First-principles data

| Crystal | Space group | System | experimental value | Method | Calculated electronic band gap [eV] |
|---|---|---|---|---|---|
| CdSiP2 | I-42d | -2.4% uniaxial strain along [110] | unstrained CdSiP2 (chalcopyrite, I-42d): band gap 2.2 eV (298 K) | r2SCAN0+SOC | 2.89 |
| monoclinic Cr1 Li1 O2 | #12 | +1.5% (001) biaxial strain | - | SCAN | 2.82 |